DFT results

At the ωB97M-V//ωB97X-D3(BJ) level, gaseous Co(CO)(NO)(SMe2) (name: carbonyl(dimethyl sulfide)(nitrosyl)cobalt) (remark: not checked against measurements; spin-contaminated; not a one-electron transition, so may not be a spectrum's first strong band) shows a vertical electron detachment energy of the anion of 0.82 eV.
According to PBE0-D3(BJ)//ωB97X-D3(BJ), gaseous BMe3(OH2) (name: aquatrimethylboron) (remark: not checked against measurements; the ion is at best metastable) has an anion VDE (anion is a weakly bound complex of fragments) of 3.16 eV.
According to ωB97M-V//ωB97X-D3(BJ), gaseous HfCl(NH2)3 (name: triamidochlorohafnium) (remark: not checked against measurements; the ion is at best metastable) has a vertical electron detachment energy of the anion of 0.99 eV.
According to PBE0-D3(BJ)//ωB97X-D3(BJ), gaseous Si(nBu)F3 (name: butyltrifluorosilane) (remark: not checked against measurements; the ion is at best metastable) has a vertical electron detachment energy of the anion of 1.74 eV.
According to B2GP-PLYP-D3(BJ)//ωB97X-D3(BJ), gaseous VO2Cl (name: chlorodioxovanadium) (remark: not checked against measurements; the double hybrid and the other functionals disagree) has a vertical electron detachment energy of the anion of 2.40 eV.
At the ωB97M-V//ωB97X-D3(BJ) level, gaseous CdO (name: cadmium monoxide) (remark: not checked against measurements) shows a vertical electron detachment energy of the anion of 1.87 eV.
According to r2SCAN-D4//ωB97X-D3(BJ), gaseous CrBr2 (name: chromium dibromide) (remark: not checked against measurements; an electronic state is unsure) has a vertical electron detachment energy of the anion of 2.90 eV.
According to PBE0-D3(BJ)//ωB97X-D3(BJ), gaseous GaH3(PMe3) (name: trihydrido(trimethylphosphine)gallium) (remark: not checked against measurements; the ion is at best metastable) has an anion VDE (anion is a weakly bound complex of fragments) of 1.21 eV.
At the ωB97M-V//ωB97X-D3(BJ) level, gaseous OBr2 (name: oxygen dibromide) (remark: not checked against measurements; spin-contaminated) shows a vertical electron detachment energy of the anion of 3.51 eV.
According to r2SCAN-D4//ωB97X-D3(BJ), gaseous AlCl2(Me-amd) (name: dichloro(N,N'-dimethylacetamidinato)aluminium) (remark: not checked against measurements; the ion is at best metastable) has a vertical electron detachment energy of the anion of 1.18 eV.
According to B2GP-PLYP-D3(BJ)//ωB97X-D3(BJ), gaseous Ru(NH3) (name: ammineruthenium) (remark: not checked against measurements) has an anion VDE (anion is a weakly bound complex of fragments) of 1.04 eV.
At the ωB97M-V//ωB97X-D3(BJ) level, gaseous SiH3(iPr-amd) (name: (N,N'-diisopropylacetamidinato)silane) (remark: not checked against measurements; the ion is at best metastable) shows a vertical electron detachment energy of the anion of 0.70 eV.